DFT results

r2SCAN meta-GGA predicts that CuAu-ordered Ga2SbAs (P-4m2) has a frequency of the lowest Γ-point optical mode (negative values denote imaginary frequencies) of 60.83 cm-1.

DFT (PBE) gives PdCo3Rh6Mg4 (P63/mmc) a lattice parameter along the a axis of 8.244 Å and a lattice constant c of 7.447 Å.

LAK gives HgBe4Te5 (I-4) (remark: doubtful: it includes the strain energy of another functional's geometry) an E_form of -0.27 eV per atom.

r2SCAN meta-GGA predicts that strontium iron niobate (P4/mmm) has a lattice parameter along the a axis of 3.965 Å, a lattice constant c of 8.057 Å, a D_calc of 5.507 g/cm³, a ⟨dNN⟩ of 2.109 Å, a shortest Nb–neighbor distance in the first coordination shell of 1.950 Å and a distance from Nb to its farthest first-shell neighbor of 1.982 Å.

RPBE predicts that NiPd4PtSi3 (Pm) has a density of electronic states g(E) within roughly 0.2 eV on either side of the Fermi level of 0.262 states/eV per atom.

DFT-LDA gives ordered Hg0.5Zn0.5S (P63mc) a Hill-averaged shear modulus GH of 23.67 GPa, an aggregate Young's modulus Y (VRH) of 64.07 GPa, a second-order elastic constant C11 of 98.90 GPa, a second-order elastic constant C12 of 56.67 GPa and a second-order elastic constant C13 of 53.94 GPa.

DFT (PBEsol) gives delafossite CuScO2 (R-3m) (uniaxial [0001] strain of +2.4%, laterally clamped) a static dielectric constant κ of 14.3.

DFT (PBEsol) gives sulvanite-type copper tantalum sulfide (with the lattice vectors of Cu3TaSe4) a frequency of the lowest Γ-point optical mode (negative values denote imaginary frequencies) of 81.82 cm-1.

GFN1-xTB (tight binding) gives ordered PbTe0.25Se0.75 (Pm-3m) (-1.2% axial strain in the [111] direction) a volume of 27.1 A^3/atom.

HSE06@PBE predicts that Na3ClI2 (P-3m1) (+1.5% (0001) biaxial strain) has a calculated direct gap Eg,dir of 4.232 eV.

r2SCAN+rVV10 predicts that a 2D sheet of BiSb3Te6 has an ionization energy of 5.29 eV.

GFN1-xTB (tight binding) gives ordered Sn0.25Ge0.75 (P-3m1) (+4.5% (0001) biaxial strain) a frequency of the lowest Γ-point optical mode (negative values denote imaginary frequencies) of 33.81 cm-1.